{"formula": "gas-phase dissociative ionization e⁻ + WO2(NMe2)2 → WO(NMe2)2 + O⁺ + 2 e⁻", "xc": "r2SCAN-D4//ωB97X-D3(BJ)", "remark": "not checked against measurements", "thermochemical reaction threshold ΔE(0 K) [eV]": 21.13}
{"formula": "HfO2 (hafnium oxide)", "case": "primary knock-on oxygen atom, baddeleyite structure, monoclinic angle β = 99°, a < b < c, 0 K, cell size 192 atoms, knock-on atom 4-coordinated by hafnium, initial kinetic energy 20.6 eV, directed about 3° from [001] and 50° from one of its outward bond vectors, recoil axis offset 0.2 Å from the oxygen atom 2.6 Å ahead, single simulation", "xc": "r2SCAN molecular dynamics", "remark": "may be off, as a trajectory didn't conserve energy well", "PKA displacement at t = 314.03 fs [Å]": 2.46, "PKA displacement at t = 467.78 fs [Å]": 2.65, "PKA displacement at t = 704.02 fs [Å]": 2.34}
{"formula": "F located at the Σ5 (001) twist grain boundary of bcc Mo", "case": "1 solute atom per 0.99 nm²", "xc": "PBEsol", "remark": "only its sign in r2SCAN was checked against measurements", "Rice-Wang change in work of separation per solute atom, solute at its most stable site on either fracture surface (negative if embrittling) [eV]": -3.30}
{"formula": "the gas-phase dissociative ionization e⁻ + Zr(tBu)Cl3 → Zr(tBu)Cl2 + Cl⁺ + 2 e⁻", "xc": "B2GP-PLYP-D3(BJ)//ωB97X-D3(BJ)", "remark": "not checked against measurements", "thermochemical reaction threshold ΔE(0 K) [eV]": 18.03}
{"formula": "gas-phase reaction Si2H6 → SiH(SiH3) + H2", "xc": "transition-state theory on CCSD(T)//PBE0-D3(BJ)", "remark": "not checked against measurements; the saddle lies below the separated products", "log10 of the high-pressure-limit rate constant in s⁻¹ at 200 °C": -9.8, "log10 of the high-pressure-limit rate constant in s⁻¹ at 300 °C": -5.5, "log10 of the high-pressure-limit rate constant in s⁻¹ at 400 °C": -2.5}
{"formula": "F_Si in NiSi(010) (Ni/Si-terminated, site depth 3.3 Å)", "case": "lattice parameters b < a < c", "xc": "BEEF-vdW on rescaled rev-vdW-DF2 geometries", "remark": "the same calculation in rev-vdW-DF2 missed its lab check on pure metals; run without spin, though it may be magnetic", "formation energy of substitutional F on the Si site relative to HF(g) − 1/2 H2(g) and Si(s) [eV]": 2.62, "energy of segregation from the corresponding site 5.0 Å deep to this site (negative if favorable) [eV]": -0.01}
{"formula": "3C-silicon carbide", "sg": "F-43m", "case": "substitutional P on the Si site next to substitutional B on the C site, most stable geometry for each charge state", "xc": "DD-r2SCAN", "remark": "not checked against measurements", "relaxation volume ΔV_rel of the +1 charge state, Fermi energy at the valence band edge [Å3]": 2.3, "relaxation volume of the defect with charge +1, electron chemical potential at the CBM [Å3]": 2.0, "(dE_f/dε_∥)_min over orientations, (001) biaxial strain, tension positive, q = +1, EF = E_VBM [meV/%]": -68, "upper bound over defect orientations of the formation energy change per unit tensile biaxial strain in the (001) plane, charge +1, Fermi level at VBM [meV/%]": 2, "lowest slope of formation energy vs. tensile strain among defect orientations, uniaxial stress along [110], charge +1, Fermi level at the valence band maximum [meV/%]": -43, "max. dE_f/dε over orientations (uniaxial stress ∥ [110], tensile ε > 0, q = +1, EF = E_VBM) [meV/%]": 45}
{"formula": "GaEt3 adsorbed on α-cristobalite SiO2(101) with 4.9 single silanols per nm²", "case": "coverage 0.61 per nm², intact", "xc": "r2SCAN+rVV10", "Bader net charge on the adsorbed molecule or its fragments [e]": 0.00, "shift in the local vacuum level above the surface upon adsorption [eV]": 0.04}
{"formula": "Si(100)-(2×1), with one OH and one H on each dimer, and every OH on the same side of the row", "case": "reaction O-H* + GaMe3 → O-GaMe2* + CH4 (first ligand exchange), 1.18 nm² cell", "xc": "r2SCAN+rVV10", "zero-point vibrational contribution to the activation energy out of the adsorbed precursor state [eV]": -0.10, "ZPE(TS) − ZPE(separated reactants) [eV]": -0.05, "ZPE contribution to the adsorption energy of the precursor state before reaction [eV]": 0.05, "ZPE correction to the reaction energy, separated reactants → separated products [eV]": 0.03}
{"formula": "tetragonal (P42/nmc) Hf0.5Zr0.5O2 with Be on 3.12% of the cation sites and compensating vacancies on 1.56% of the O sites", "case": "clamped to the polar phase's (001) plane at 0% biaxial strain, in its own lowest orientation, one quasi-random Zr16Hf15BeO63 cell", "xc": "r²SCAN", "remark": "not checked against measurements; the tetragonal cell is distorted, and is tetragonal only on average", "mean high-frequency relative permittivity": 4.79}
{"formula": "a-InGaZnO (In:Ga:Zn = 5:1:6)", "case": "O atom (neighbours Zn at 1.97 Å (which has 3 O), Zn at 1.99 Å (4 O), Zn at 2.00 Å (4 O), In at 2.33 Å (6 O); 2.31 Å from the defect) at an O vacancy (charge +1; the missing O was bonded to 4 Zn; nearest metals Zn at 1.8 Å, Zn at 1.8 Å, Zn at 1.9 Å, Zn at 2.1 Å and Ga at 3.4 Å)", "xc": "r²SCAN", "remark": "a learned potential made the glass; it may ionize in a larger cell; this form is never the stable one in HSE06", "site-projected s spin magnetisation (PAW sphere) [electrons]": 0.005, "np↑ − np↓ within the atomic PAW sphere [electrons]": 0.037}
{"formula": "Ru(OH)2(H2O)4⁺ (aq)", "case": "octahedral structure, 2S + 1 = 2", "xc": "B3LYP-D4/C-PCM with no outer waters", "Ru–OH bond length [Å]": 1.943, "minimum Ru–O(H2O) bond distance [Å]": 2.113, "longest Ru–water bond distance [Å]": 2.161}
{"formula": "HfAl2O5 (amorphous)", "case": "reaction Hf-O + HF → Hf-F + H-O of one molecule with one Hf-O bond, search over bonds of this kind, lowest result", "xc": "r2SCAN on r2SCAN+rVV10 geometries", "remark": "the same calculation in r2SCAN+rVV10 missed its lab check on reaction energies; a learned potential made the glass; the search is unsure in glasses with a metal; the attacked bond doesn't fully break", "ΔE_rxn (vs. free molecule + empty glass, negative = favourable) [eV]": -1.25}
{"formula": "3-layer stack of H-MoTe2 in AbA BcB CbC stacking", "case": "atomic planes listed from the bottom, A/B/C for anions and a/b/c for cations", "xc": "HSE06 on r2SCAN+rVV10 geometries", "remark": "not checked against measurements", "ΔV (electrostatic potential averaged over atomic sites, layer 2 − layer 1, counted from the bottom) [mV]": -41.0, "ΔV (electrostatic potential averaged over atomic sites, layer 3 − layer 2, counted from the bottom) [mV]": -9.2}
{"formula": "reaction Cu(iPr-amd)* → Cu* + iPr-amd* on Al-terminated θ-CuAl2(001)", "case": "iPr-amd: N,N'-diisopropylacetamidinate", "xc": "r2SCAN+rVV10//rev-vdW-DF2", "remark": "the same calculation in rev-vdW-DF2 missed its lab check; the saddle has no imaginary mode on a rigid slab", "forward activation barrier from the adsorbed reactant [eV]": 0.74, "transition-state level on the energy profile, with the gas-phase reactant as zero [eV]": -3.94}
{"formula": "NH2-covered Si-terminated C54-TiSi2(111)", "case": "in-plane cell area 1.36 nm²", "xc": "r2SCAN+rVV10//rev-vdW-DF2", "remark": "not checked against measurements; the surface itself rearranges; lies above a mixture of thinner and denser layers in rev-vdW-DF2", "mean formation energy per adsorbate at 7.3 per nm², against NH3(g) and H2(g) [eV]": -0.63, "mean formation energy per adsorbate at 8.8 per nm², against NH3(g) and H2(g) [eV]": -0.56}
{"formula": "the 180° domain wall on (11-20) in R3c LiTaO3", "case": "the Y wall, at +1% biaxial strain across the polar axis", "xc": "r2SCAN+rVV10", "domain wall width (2ξ, tanh profile) [Å]": 2.9}
{"formula": "Si2H6* + Cl* -> SiH3SiH2* + HCl* on Cu (111)", "xc": "r2SCAN+rVV10//rev-vdW-DF2", "remark": "not checked against measurements; an adsorbate has partly split", "reaction energy with each species adsorbed separately [eV]": 1.25}
{"formula": "cleavage of the Al–N(CH3)2 bond in adsorbed Al(N(CH3)2)F2, yielding AlF2* + N(CH3)2*, on Al/Co-terminated CoAl(110)", "xc": "harmonic transition-state theory on optB88-vdW//rev-vdW-DF2", "remark": "the same calculation in rev-vdW-DF2 missed its lab check on barriers", "log10 of the rate constant of the forward reaction in s⁻¹ at 200 °C": 5.3, "log10 of the rate constant of the forward reaction in s⁻¹ at 300 °C": 6.6, "log10 of the rate constant of the forward reaction in s⁻¹ at 400 °C": 7.6, "base-10 logarithm of the per-site reverse rate constant in s⁻¹ at 300 °C and unit coverages": 9.0, "log10 of the reaction probability per gas-surface collision at 300 °C": 0.0}
{"formula": "elementary step CH3NCCH* + * → CH2NCCH* + H* on Ru(10-11)", "xc": "r2SCAN+rVV10//rev-vdW-DF2", "remark": "the same calculation in rev-vdW-DF2 missed its lab check", "forward activation barrier from the adsorbed reactant [eV]": 0.73}
{"formula": "gaseous SnCl(NMe2)2⁺", "case": "singlet, cation of: chlorobis(dimethylamido)tin", "xc": "ωB97X-D3(BJ)", "remark": "a ground state's spin is unsure", "R_Sn–Cl [Å]": 2.249, "centre-to-ligand Sn–N distance [Å]": 1.923, "angle subtended at Sn by Cl and N [deg]": 115, "nitrogen–tin–nitrogen angle [deg]": 130}
{"formula": "a-InGaZnO4", "case": "In atom (with a share of the trapped electrons; neighbours O at 2.09, 2.12 and 2.19 Å; nearest metal Zn at 2.65 Å; 1.49 Å from the defect) at an O vacancy (charge 0; the missing O was bonded to 1 In and 3 Zn; nearest metals In at 1.5 Å, Zn at 2.0 Å, Zn at 2.1 Å, Zn at 2.2 Å and Ga at 3.9 Å)", "xc": "HSE06 on r2SCAN geometries", "remark": "such values missed their lab check, which had only other elements; a learned potential made the glass", "quadrupole coupling constant C_Q of ¹¹⁵In [MHz]": -247, "electric-field-gradient (EFG) asymmetry η": 0.69}
{"formula": "adsorbate-free Mo(110) against non-crystalline Si3N4 with 4.3 NH2 and 4.3 NH per square nanometre", "case": "initial uptake of Mo(CO)6 after the inhibitor benzotriazole (100 Pa; a full layer wherever it stays), precursor pressure of 10 Pa", "xc": "transition-state theory on rev-vdW-DF2//r2SCAN+rVV10 (no better than guessing on published processes)", "remark": "this method missed its lab check on sticking probabilities; first steps on ideal surfaces, not a film's selectivity; one patch of a glass that a learned potential made; the slab has a lower form; this approach missed its lab check on selectivity; uptake on Mo(110) is rough", "log10 of the Mo(110)/Si3N4 uptake rate ratio at 150 °C": 20.7}
{"formula": "amorphous Mo3Si", "case": "melt-quenched", "xc": "PBEsol", "remark": "not fully relaxed; a learned potential made the glass", "typical Si–Si NN distance [Å]": 2.71, "typical d(Si–nearest Mo) [Å]": 2.46, "typical Mo–Mo NN distance [Å]": 2.59}
{"formula": "AlHMe2 adsorbed on hydroxylated α-Al2O3(0001), with 15.3 bridging OH per nm²", "case": "molecularly adsorbed at 0.73 per nm²", "xc": "HSE06-D3//r2SCAN+rVV10", "remark": "not checked against measurements; counts from the monomer, though the vapour can be largely dimers", "adsorption energy E_ads (negative = exothermic) [eV]": -1.95}
{"formula": "added Mo atom in a-AlN", "case": "charge +4, Fermi level at the gap centre, ⟨lowest-energy site⟩ averaged over the simulation cells", "xc": "r²SCAN", "remark": "not checked against measurements; a learned potential made the glass", "solution energy with respect to elemental bulk Mo [eV]": 5.69, "solution energy referenced to the isolated Mo atom [eV]": 0.07}
{"formula": "rutile SnO2", "sg": "P42/mnm", "case": "F on O's site next to a vacancy of O, charge +1", "xc": "r²SCAN", "remark": "such values missed their lab check, which had only other elements", "initial-state Sn 3d core-level binding-energy shift relative to the perfect crystal, averaged over 2 atoms 1.6 Å from the defect center [eV]": 0.72, "initial-state chemical shift of the tin 3d binding energy for one atom 3.5 Å from the centre of the defect, referenced to the perfect lattice [eV]": 0.43, "initial-state chemical shift of the tin 3d binding energy for one atom 3.6 Å from the centre of the defect, referenced to the perfect lattice [eV]": 0.81}
{"formula": "the reaction Ni(iPr-amd)2(g) + 2 SiH3N(CH3)2(g) → NiSi2(s) + 2 CH3CH(CH3)NC(CH3)NC(CH3)CH3(g) + 2 CH3NCH2(g) + 5 H2(g)", "case": "iPr-amd: N,N'-diisopropylacetamidinate", "xc": "optB88-vdW//rev-vdW-DF2", "remark": "this method missed its lab check, putting depositions too far uphill", "electronic energy change of the reaction, ΔE [eV]": 2.71, "Gibbs free energy change at 200 °C for gaseous reactants and products each at 1 bar [eV]": -2.05, "Gibbs free energy change at 300 °C for gaseous reactants and products each at 1 bar [eV]": -2.87, "Gibbs free energy change at 400 °C for gaseous reactants and products each at 1 bar [eV]": -3.70}
{"formula": "a-WO3 surface (4.1 OH nm⁻²) representing the native oxide of tungsten", "case": "methoxo(methyl)bis(methylcyclopentadienyl)hafnium adsorbed, A = 1.46 nm² per cell", "xc": "optB88-vdW//r2SCAN+rVV10", "remark": "not checked against measurements; one patch of a glass that a learned potential made", "E_ads of the molecule (negative = bound) [eV]": -1.54}
{"formula": "SiH4 on hydroxylated monoclinic ZrO2(001) with 7.5 bridging OH per nm²", "case": "molecularly adsorbed at 0.93 per nm²", "xc": "r2SCAN+rVV10", "remark": "not checked against measurements", "adsorption energy E_ads (negative = exothermic) [eV]": -0.33}
{"formula": "the gas-phase addition MoO2Cl2 + Si2H6 → MoO(SiH3O)(SiH3)Cl2", "xc": "CCSD(T)//ωB97X-D3(BJ)", "remark": "not checked against measurements; its basis overbinds saddles with such heavy atoms, so the barrier is probably too low", "enthalpy of activation at 298 K (singlet pathway, from separated reactants) [kJ/mol]": 131.0}
{"formula": "amorphous In-Zn oxide (In:Zn = 1:3)", "case": "In atom (neighbours O at 2.05, 2.06 and 2.11 Å; nearest metal Zn at 3.16 Å; 1.77 Å from the defect) with the most spin in its sphere at an O vacancy (charge +1; the missing O was bonded to 2 In and 2 Zn; nearest metals In at 1.8 Å, In at 2.3 Å, Zn at 2.5 Å, Zn at 2.9 Å and Zn at 2.9 Å)", "xc": "HSE06 on r2SCAN geometries", "remark": "not checked against measurements; a learned potential made the glass; it may ionize in a larger cell; this method's Ga and In couplings were 30 to 70% too small in two measured radicals; the isotropic part lacks core polarization; this form is never the stable one in HSE06", "isotropic hyperfine constant A_iso of ¹¹⁵In [MHz]": 2756, "smallest-magnitude principal value of the ¹¹⁵In hyperfine tensor [MHz]": 2678, "middle eigenvalue of the In-115 hyperfine matrix (ordered by magnitude) [MHz]": 2684, "¹¹⁵In hyperfine interaction along the principal axis of strongest coupling [MHz]": 2906}